First-principles data

| compound | symmetry | method | result |
|---|---|---|---|
| Sc-Mg-Ni compound Sc<sub>2</sub>MgNi<sub>2</sub> | P4/mbm, no. 127 | r2SCAN meta-GGA | mean Bader atomic volume of scandium 11.8 Å^3; mean Bader atomic volume of magnesium 8.9 Å^3; mean Bader atomic volume of nickel 26.4 Å^3 |
| C6H4N2O7U | C2 | r2SCAN+rVV10 | mean Bader atomic volume of uranium 14.8 Å^3; mean Bader atomic volume of carbon 7.5 Å^3; mean Bader atomic volume of oxygen 16.7 Å^3; mean Bader atomic volume of nitrogen 14.1 Å^3; mean Bader atomic volume of hydrogen 3.5 Å^3 |
| indium hydroxide | R-3, no. 148 | r2SCAN meta-GGA | mean Bader atomic volume of indium 11.8 Å^3; mean Bader atomic volume of oxygen 15.2 Å^3; mean Bader atomic volume of hydrogen 1.7 Å^3 |
| MgZr<sub>2</sub>Ru<sub>5</sub>B<sub>2</sub> (magnesium zirconium ruthenium boride) | P4/mbm, no. 127 | r2SCAN meta-GGA | mean Bader atomic volume of magnesium 5.0 Å^3; mean Bader atomic volume of zirconium 12.5 Å^3; mean Bader atomic volume of ruthenium 18.1 Å^3; mean Bader atomic volume of boron 7.7 Å^3 |
| PbVO3Cl | Pnma | r2SCAN+rVV10 | mean Bader atomic volume of lead 21.0 Å^3; mean Bader atomic volume of vanadium 6.9 Å^3; mean Bader atomic volume of oxygen 13.6 Å^3; mean Bader atomic volume of chlorine 24.5 Å^3 |
| Bi<sub>2</sub>YbO<sub>4</sub>I | P4/mmm, no. 123 | r2SCAN meta-GGA | mean Bader atomic volume of ytterbium 12.2 Å^3; mean Bader atomic volume of bismuth 20.3 Å^3; mean Bader atomic volume of oxygen 13.3 Å^3; mean Bader atomic volume of iodine 39.8 Å^3 |
| K<sub>4</sub>U<sub>3</sub>TiS<sub>8</sub> (potassium uranium titanium sulfide) | R-3m, no. 166 | r2SCAN+rVV10 | mean Bader atomic volume of potassium 20.6 Å^3; mean Bader atomic volume of uranium 20.8 Å^3; mean Bader atomic volume of titanium 12.1 Å^3; mean Bader atomic volume of sulfur 30.9 Å^3 |
| Cm2O2S | P-3m1 | r2SCAN meta-GGA | Bader basin volume averaged over Cm sites 17.9 Å^3; mean Bader atomic volume of oxygen 13.7 Å^3; mean Bader atomic volume of sulfur 26.2 Å^3 |